Computed values

Task: estimate the DFT-PBEsol result for hexagonal NbAl<sub>3</sub>B<sub>8</sub> in No. 191.
Answer: density 4.21 g/cm³ and states at Fermi level 0.14 per eV per atom

Q: What does r²SCAN+rVV10 give for rhombohedral K<sub>3</sub>BN<sub>2</sub> in No. 166?
A: The volume is 18.2 Å³/atom.